DFT results

When the (001) surface of Mo4AlS8 (space group I-4m2) (14.5 Å film) is calculated with PBEsol, the surface energy per unit area is 0.5 J m⁻².
When Mg3PtAl3Ge2 (space group P-62m) is calculated with HSE06, the calculated band gap is 0.0 eV.
When the (100) surface of LaIr2GaGe (space group P4/nmm) (thickness t = 10.5 Å) is calculated with PBEsol, the density of states within about 0.2 eV of the Fermi energy is 0.611 states/eV per atom.
We ran HSE06 on a S dopant on an O site (site 2 of 2) in trirutile Ta2VO6 (sublattice concentration 1/24) (remark: not the ground state) and found that its cell parameter a is 4.825 Å, its lattice constant c is 9.211 Å, its mean distance between the dopant and its 3 nearest neighbours is 2.317 Å and its relative change in volume per atom is 2.845 %.